Simulation summary

Within HSE06-D3(BJ)//r2SCAN+rVV10, the reaction Ru(PhEt)(Et-chd) → Ru(PhEt)* + Et-chd (Ru(PhEt)(Et-chd) = (1-ethyl-1,4-cyclohexadiene)(ethylbenzene)ruthenium) at a full inhibitor layer of trimethoxy(propyl)silane (bound by Si(nPr)(OMe)3 + H* → SiC5H13O2* + CH4O; 2.8 per nm²) on amorphous SiO2 with 4.1 OH/nm² (surface cell area 1.45 nm²) (remark: not checked against measurements; crowded by its periodic images; from a constrained structure, not a true saddle; one patch of a glass that a learned potential made; the slab has a lower form) is found to have an ETS − EIS, with the adsorbed state as initial state (IS) of 6.18 eV.
Within HSE06-D3(BJ)//r2SCAN+rVV10, the reaction Cl* + aniline → NHPh* + HCl on Si(100) (2×1) reconstructed surface with every dimer atom capped by one Cl (surface cell area 1.18 nm²) (remark: r2SCAN+rVV10 missed its lab check on barriers; the saddle may be that of another motion) is found to have an ETS − EIS, with the adsorbed state as initial state (IS) of 0.85 eV and an ETS relative to the separated reactants of 0.43 eV.
Within HSE06-D3(BJ)//r2SCAN+rVV10, the reaction N-H* + SiPh(OMe)3 → N-SiPh(OMe)2* + MeOH (SiPh(OMe)3 = trimethoxy(phenyl)silane) on amorphous Si3N4 with 4.3 NH2 and 4.3 NH per nm² (1.16 nm² cell) (remark: r2SCAN+rVV10 missed its lab check on barriers; its edge-sharing tetrahedra may be unusually reactive; one patch of a glass that a learned potential made; the adsorbed and transition states count from slightly different forms of the surface; the slab has a lower form) is found to have an ETS − EIS, with the adsorbed state as initial state (IS) of 1.33 eV.